compound & symmetry & system & theory & remark & highest Γ-point phonon frequency [cm^-1] \\
\hline
barium lanthanum palladium phosphide (BaLaPd2P2) & P-3m1, #164 & 3 GPa & DFT-PBEsol & without LO-TO splitting & 308 \\